Calculated properties

With DFT-HSE06, we obtain for zinc-blende beryllium polonide (F-43m, no. 216) a G<sub>VRH</sub> of 35.74 GPa, an isotropic Young's modulus in the Voigt–Reuss–Hill (VRH) scheme of 87.28 GPa, a c<sub>11</sub> of 87.09 GPa, a c<sub>12</sub> of 34.67 GPa, a c<sub>44</sub> of 43.99 GPa and a Poisson's ratio (Voigt–Reuss–Hill average) of 0.221.

With DFT-PBEsol, we obtain for monoclinic In<sub>3</sub>Bi<sub>3</sub>Te<sub>5</sub>Se (Cm, no. 8) a G<sub>VRH</sub> of 14.84 GPa, an isotropic Young's modulus in the Voigt–Reuss–Hill (VRH) scheme of 38.54 GPa, a Γ-point frequency of the computational cell's topmost phonon branch of 122.2 1/cm, an energy relative to the composition-weighted average of InBiTe<sub>2</sub> and InBiSe<sub>2</sub> in their R3m forms of 7.479 meV per atom, a Poisson's ratio (Voigt–Reuss–Hill average) of 0.299 and an isotropic aggregate V<sub>P</sub> of 2.672 km s⁻¹.

With SevenNet-0 (machine-learned potential), we obtain for La3Te2S (P-3m1) a G<sub>VRH</sub> of 17.69 GPa, an isotropic Young's modulus in the Voigt–Reuss–Hill (VRH) scheme of 48.25 GPa, a c<sub>11</sub> of 84.82 GPa, a c<sub>12</sub> of 40.52 GPa, a c<sub>13</sub> of 53.02 GPa and a c<sub>33</sub> of 68.88 GPa.

With SevenNet-l3i5 (machine-learned potential), we obtain for Sr2SiO4 (P21/m) a G<sub>VRH</sub> of 22.67 GPa, an isotropic Young's modulus in the Voigt–Reuss–Hill (VRH) scheme of 60.55 GPa, a Poisson's ratio (Voigt–Reuss–Hill average) of 0.335, an isotropic aggregate V<sub>P</sub> of 4.708 km s⁻¹, a transverse acoustic velocity v<sub>T</sub> in polycrystalline form of 2.343 km s⁻¹ and a Θ<sub>D</sub> (elastic) of 314.9 K.

With r2SCAN+rVV10, we obtain for monoclinic MoBrCl<sub>3</sub> (C2/m, no. 12) a G<sub>VRH</sub> of 10.32 GPa, an isotropic Young's modulus in the Voigt–Reuss–Hill (VRH) scheme of 26.66 GPa, an energy relative to the composition-weighted average of MoBr<sub>4</sub> and MoCl<sub>4</sub> in their C2/m forms of 0.298 meV per atom and a Poisson's ratio (Voigt–Reuss–Hill average) of 0.292.

Calculations on KNa2LaI6 (R3) with DFT-r2SCAN yield a G<sub>VRH</sub> of 4.68 GPa, an isotropic Young's modulus in the Voigt–Reuss–Hill (VRH) scheme of 12.52 GPa, a c<sub>11</sub> of 18.59 GPa, a c<sub>12</sub> of 10.47 GPa, a c<sub>13</sub> of 9.84 GPa and a c<sub>33</sub> of 18.41 GPa.

With DFT-PBEsol, we obtain for monoclinic Sc<sub>2</sub>Te<sub>3</sub> (scandium(III) telluride) (P2<sub>1</sub>/m, no. 11) a G<sub>VRH</sub> of 21.09 GPa, an isotropic Young's modulus in the Voigt–Reuss–Hill (VRH) scheme of 52.64 GPa, a Poisson's ratio (Voigt–Reuss–Hill average) of 0.248, an isotropic aggregate V<sub>P</sub> of 3.396 km s⁻¹, a transverse acoustic velocity v<sub>T</sub> in polycrystalline form of 1.965 km s⁻¹ and a Θ<sub>D</sub> (elastic) of 212.0 K.

Calculations on Ag3CuIn (Pnma) with PET-OMAD-S (machine-learned potential) yield a G<sub>VRH</sub> of 20.01 GPa, an isotropic Young's modulus in the Voigt–Reuss–Hill (VRH) scheme of 56.35 GPa, a Poisson's ratio (Voigt–Reuss–Hill average) of 0.408, an isotropic aggregate V<sub>P</sub> of 3.575 km s⁻¹, a transverse acoustic velocity v<sub>T</sub> in polycrystalline form of 1.407 km s⁻¹ and a Θ<sub>D</sub> (elastic) of 186.5 K.

Calculations on NaLi3N12 (C2/m) with PET-MAD-S 1.6 (machine-learned potential) yield a G<sub>VRH</sub> of 17.19 GPa, an isotropic Young's modulus in the Voigt–Reuss–Hill (VRH) scheme of 44.15 GPa, a Γ-point frequency of the computational cell's topmost phonon branch of 2211 1/cm, an energy relative to the composition-weighted average of LiN<sub>3</sub> and NaN<sub>3</sub> in their C2/m forms of 12.07 meV per atom, a Poisson's ratio (Voigt–Reuss–Hill average) of 0.284 and an isotropic aggregate V<sub>P</sub> of 5.478 km s⁻¹.

Calculations on monoclinic tin zirconium selenide Sn<sub>2</sub>Zr<sub>3</sub>Se<sub>8</sub> (C2/m, no. 12) with DFT-PBEsol yield a G<sub>VRH</sub> of 15.84 GPa, an isotropic Young's modulus in the Voigt–Reuss–Hill (VRH) scheme of 42.31 GPa, a Poisson's ratio (Voigt–Reuss–Hill average) of 0.336, an isotropic aggregate V<sub>P</sub> of 3.440 km s⁻¹ and a transverse acoustic velocity v<sub>T</sub> in polycrystalline form of 1.710 km s⁻¹.

Calculations on tetragonal intermetallic Ti<sub>4</sub>MoIr<sub>5</sub> (P4/mmm, no. 123) with PET-OMAD-S (machine-learned potential) yield a G<sub>VRH</sub> of 86.36 GPa, an isotropic Young's modulus in the Voigt–Reuss–Hill (VRH) scheme of 231.8 GPa, a c<sub>11</sub> of 411.7 GPa, a c<sub>12</sub> of 120.5 GPa, a c<sub>13</sub> of 195.4 GPa and a c<sub>33</sub> of 356.8 GPa.

With DFT-PBEsol, we obtain for orthorhombic intermetallic NbV<sub>3</sub>Rh<sub>4</sub>In<sub>2</sub> (Amm2, no. 38) a G<sub>VRH</sub> of 62.50 GPa, an isotropic Young's modulus in the Voigt–Reuss–Hill (VRH) scheme of 168.9 GPa, a Γ-point frequency of the computational cell's topmost phonon branch of 309.1 1/cm, an energy relative to the composition-weighted average of V<sub>2</sub>Rh<sub>2</sub>In and Nb<sub>2</sub>Rh<sub>2</sub>In in their I4/mmm forms of 20.15 meV per atom, a Poisson's ratio (Voigt–Reuss–Hill average) of 0.351 and an isotropic aggregate V<sub>P</sub> of 5.275 km s⁻¹.

With MACE-MPA-0 (machine-learned potential), we obtain for TiTaNi2Si4 (Pmm2) a G<sub>VRH</sub> of 66.89 GPa, an isotropic Young's modulus in the Voigt–Reuss–Hill (VRH) scheme of 176.8 GPa, a Γ-point frequency of the computational cell's topmost phonon branch of 327.1 1/cm, a Poisson's ratio (Voigt–Reuss–Hill average) of 0.321, an isotropic aggregate V<sub>P</sub> of 6.000 km s⁻¹ and a transverse acoustic velocity v<sub>T</sub> in polycrystalline form of 3.078 km s⁻¹.

Calculations on hexagonal intermetallic La<sub>3</sub>Co<sub>3</sub>Bi (P6<sub>3</sub>/m, no. 176) with SevenNet-l3i5 (machine-learned potential) yield a G<sub>VRH</sub> of 18.88 GPa, an isotropic Young's modulus in the Voigt–Reuss–Hill (VRH) scheme of 50.47 GPa, a c<sub>11</sub> of 72.76 GPa, a c<sub>12</sub> of 40.11 GPa, a c<sub>13</sub> of 35.05 GPa and a c<sub>33</sub> of 101.3 GPa.

With MACE-MPA-0 (machine-learned potential), we obtain for rhombohedral intermetallic Fe<sub>4</sub>Co<sub>3</sub> (R-3m, no. 166) a G<sub>VRH</sub> of 100.1 GPa, an isotropic Young's modulus in the Voigt–Reuss–Hill (VRH) scheme of 258.7 GPa, a c<sub>11</sub> of 370.3 GPa, a c<sub>12</sub> of 146.0 GPa, a c<sub>13</sub> of 113.4 GPa and a c<sub>33</sub> of 386.4 GPa.

Calculations on cubic ordered Mo<sub>0.75</sub>W<sub>0.25</sub> (Fm-3m, no. 225) with SG4 yield a G<sub>VRH</sub> of 134.4 GPa, an isotropic Young's modulus in the Voigt–Reuss–Hill (VRH) scheme of 349.6 GPa, a mixing energy relative to Mo and W in the Im-3m structure of -4.135 meV per atom, a Poisson's ratio (Voigt–Reuss–Hill average) of 0.300, an isotropic aggregate V<sub>P</sub> of 6.098 km s⁻¹ and a transverse acoustic velocity v<sub>T</sub> in polycrystalline form of 3.258 km s⁻¹.

With PET-OMAD-S (machine-learned potential), we obtain for triclinic ordered Cu<sub>2</sub>ZnSiTe<sub>0.5</sub>Se<sub>3.5</sub> (P1, no. 1) a G<sub>VRH</sub> of 28.28 GPa, an isotropic Young's modulus in the Voigt–Reuss–Hill (VRH) scheme of 74.47 GPa, a Γ-point frequency of the computational cell's topmost phonon branch of 408.4 1/cm, an energy relative to the composition-weighted average of Cu<sub>2</sub>ZnSiTe<sub>4</sub> and Cu<sub>2</sub>ZnSiSe<sub>4</sub> in their P1 forms of 6.945 meV per atom, a Poisson's ratio (Voigt–Reuss–Hill average) of 0.317 and an isotropic aggregate V<sub>P</sub> of 4.400 km s⁻¹.

With MACE-MPA-0 (machine-learned potential), we obtain for monoclinic Cd<sub>4</sub>Zn<sub>2</sub>SeS<sub>3</sub>Te<sub>2</sub> (Cm, no. 8) a G<sub>VRH</sub> of 13.91 GPa, an isotropic Young's modulus in the Voigt–Reuss–Hill (VRH) scheme of 37.47 GPa, a Γ-point frequency of the computational cell's topmost phonon branch of 270.1 1/cm, an energy relative to the composition-weighted average of Cd<sub>2</sub>ZnS<sub>2</sub>Te and Cd<sub>2</sub>ZnSe<sub>2</sub>Te in their P3m1 forms of 11.26 meV per atom, a Poisson's ratio (Voigt–Reuss–Hill average) of 0.347 and an isotropic aggregate V<sub>P</sub> of 3.462 km s⁻¹.

Calculations on tetragonal ordered Cd<sub>0.5</sub>Zn<sub>0.5</sub>S (I-42d, no. 122) with Stillinger-Weber (force field) yield a G<sub>VRH</sub> of 34.01 GPa, an isotropic Young's modulus in the Voigt–Reuss–Hill (VRH) scheme of 88.11 GPa, a c<sub>11</sub> of 110.8 GPa, a c<sub>12</sub> of 54.72 GPa, a c<sub>13</sub> of 51.94 GPa and a c<sub>33</sub> of 107.5 GPa.

With PET-MAD-S 1.6+D3(BJ) (machine-learned potential), we obtain for rhombohedral ordered ZnTe<sub>0.25</sub>Se<sub>0.75</sub> (R-3m, no. 166) a G<sub>VRH</sub> of 17.94 GPa, an isotropic Young's modulus in the Voigt–Reuss–Hill (VRH) scheme of 45.42 GPa, a c<sub>11</sub> of 95.42 GPa, a c<sub>12</sub> of 34.21 GPa, a c<sub>13</sub> of 10.88 GPa and a c<sub>33</sub> of 34.45 GPa.

With PET-OMAD-S (machine-learned potential), we obtain for Pb3ZnSTeSe2 (Amm2) a G<sub>VRH</sub> of 13.10 GPa, an isotropic Young's modulus in the Voigt–Reuss–Hill (VRH) scheme of 34.10 GPa, a Γ-point frequency of the computational cell's topmost phonon branch of 223.8 1/cm, a Poisson's ratio (Voigt–Reuss–Hill average) of 0.301, an isotropic aggregate V<sub>P</sub> of 2.512 km s⁻¹ and a transverse acoustic velocity v<sub>T</sub> in polycrystalline form of 1.339 km s⁻¹.

With MACE-MPA-0 (machine-learned potential), we obtain for tetragonal intermetallic Au<sub>5</sub>CuBi<sub>4</sub> (I4, no. 79) a G<sub>VRH</sub> of 12.94 GPa, an isotropic Young's modulus in the Voigt–Reuss–Hill (VRH) scheme of 36.70 GPa, a c<sub>11</sub> of 98.60 GPa, a c<sub>12</sub> of 65.32 GPa, a c<sub>13</sub> of 58.36 GPa and a c<sub>33</sub> of 108.7 GPa.

With PET-OMat-S (machine-learned potential), we obtain for tetragonal cobalt nickel silicide Co<sub>2</sub>Ni<sub>3</sub>Si<sub>10</sub> (I4/mmm, no. 139) a G<sub>VRH</sub> of 48.06 GPa, an isotropic Young's modulus in the Voigt–Reuss–Hill (VRH) scheme of 130.2 GPa, a c<sub>11</sub> of 221.4 GPa, a c<sub>12</sub> of 99.46 GPa, a c<sub>13</sub> of 126.9 GPa and a c<sub>33</sub> of 190.0 GPa.

With MACE-MPA-0 (machine-learned potential), we obtain for tetragonal intermetallic HfTaMn<sub>2</sub> (P4/mmm, no. 123) a G<sub>VRH</sub> of 103.2 GPa, an isotropic Young's modulus in the Voigt–Reuss–Hill (VRH) scheme of 264.9 GPa, a c<sub>11</sub> of 377.6 GPa, a c<sub>12</sub> of 120.8 GPa, a c<sub>13</sub> of 120.5 GPa and a c<sub>33</sub> of 363.2 GPa.

With DFT-PBEsol, we obtain for tetragonal ordered Ga<sub>0.2</sub>Al<sub>0.8</sub>N (I-4, no. 82) a G<sub>VRH</sub> of 115.7 GPa, an isotropic Young's modulus in the Voigt–Reuss–Hill (VRH) scheme of 290.6 GPa, a c<sub>11</sub> of 321.9 GPa, a c<sub>12</sub> of 116.4 GPa and a c<sub>13</sub> of 155.3 GPa.

With PET-MAD-S 1.6 (machine-learned potential), we obtain for tetragonal intermetallic Pt<sub>3</sub>AgGa<sub>2</sub> (P4/mmm, no. 123) a G<sub>VRH</sub> of 41.31 GPa, an isotropic Young's modulus in the Voigt–Reuss–Hill (VRH) scheme of 113.8 GPa, a c<sub>11</sub> of 221.4 GPa, a c<sub>12</sub> of 121.3 GPa, a c<sub>13</sub> of 127.8 GPa and a c<sub>33</sub> of 197.6 GPa.

Calculations on monoclinic CdAl<sub>4</sub>As<sub>2</sub>P<sub>2</sub>S (Pm, no. 6) with PET-OMAD-S (machine-learned potential) yield a G<sub>VRH</sub> of 34.08 GPa, an isotropic Young's modulus in the Voigt–Reuss–Hill (VRH) scheme of 88.32 GPa, a Γ-point frequency of the computational cell's topmost phonon branch of 455.4 1/cm, an energy relative to the composition-weighted average of CdAl<sub>4</sub>P<sub>4</sub>S and CdAl<sub>4</sub>As<sub>4</sub>S in their R3m forms of 3.385 meV per atom, a Poisson's ratio (Voigt–Reuss–Hill average) of 0.296 and an isotropic aggregate V<sub>P</sub> of 5.806 km s⁻¹.

With r2SCAN+rVV10, we obtain for InSbS2 (Cm) a G<sub>VRH</sub> of 14.49 GPa, an isotropic Young's modulus in the Voigt–Reuss–Hill (VRH) scheme of 37.39 GPa and a Poisson's ratio (Voigt–Reuss–Hill average) of 0.290.

Calculations on tetragonal intermetallic Mn<sub>3</sub>Co<sub>7</sub> (P4/mmm, no. 123) with PET-OMat-S (machine-learned potential) (remark: not the ground state) yield a G<sub>VRH</sub> of 107.9 GPa, an isotropic Young's modulus in the Voigt–Reuss–Hill (VRH) scheme of 254.1 GPa, a c<sub>11</sub> of 310.6 GPa, a c<sub>12</sub> of 12.87 GPa, a c<sub>13</sub> of 87.40 GPa and a c<sub>33</sub> of 190.2 GPa.

With PET-MAD-S 1.6 (machine-learned potential), we obtain for rhombohedral ordered Pb<sub>2</sub>BiI<sub>0.25</sub>Br<sub>0.75</sub> (R-3m, no. 166) a G<sub>VRH</sub> of 11.42 GPa, an isotropic Young's modulus in the Voigt–Reuss–Hill (VRH) scheme of 30.54 GPa, a c<sub>11</sub> of 50.68 GPa, a c<sub>12</sub> of 19.73 GPa, a c<sub>13</sub> of 26.39 GPa and a c<sub>33</sub> of 35.95 GPa.

With MACE-MPA-0 (machine-learned potential), we obtain for Y8FeGa2 (C2/m) a G<sub>VRH</sub> of 15.72 GPa, an isotropic Young's modulus in the Voigt–Reuss–Hill (VRH) scheme of 42.57 GPa, a Poisson's ratio (Voigt–Reuss–Hill average) of 0.354, an isotropic aggregate V<sub>P</sub> of 3.652 km s⁻¹, a transverse acoustic velocity v<sub>T</sub> in polycrystalline form of 1.736 km s⁻¹ and a Θ<sub>D</sub> (elastic) of 195.7 K.

Calculations on orthorhombic BaSe<sub>3</sub> (barium triselenide) (Cmcm, no. 63) with PET-OMat-S (machine-learned potential) yield a G<sub>VRH</sub> of 5.70 GPa, an isotropic Young's modulus in the Voigt–Reuss–Hill (VRH) scheme of 15.41 GPa and a Poisson's ratio (Voigt–Reuss–Hill average) of 0.351.